Computed values

At the SevenNet-l3i5 (machine-learned potential) level, an arsenic-for-germanium substitution (site 1 of 2) in trigonal Si₃CGe₂ [P3m1] (1 in 8) shows a substitution energy of -0.04 eV.